MS-B86bl run on Mo2ReSe6 (Cm), sheet, 1 layer finished: density of states within about 0.2 eV of the Fermi level = 0.461 states/eV per atom
DFT (LDA) run on S4SnW (C2/m, No. 12), 2D sheet, thickness of 4 layers finished: density of states within about 0.2 eV of the Fermi level = 0.353 states/eV per atom
hybrid DFT (HSE06) run on Au4RhY5(110) (P4/mmm, No. 123), slab thickness = 7.5 Å finished: density of states within about 0.2 eV of the Fermi level = 0.603 states/eV per atom
DFT (r2SCAN) run on BiHfO6Sr2(010) (P21/c, No. 14), slab thickness = 8.9 Å (remark: doubtful: a missing or small moment may come from starting with too little spin, or none) finished: density of states within about 0.2 eV of the Fermi level = 0.205 states/eV per atom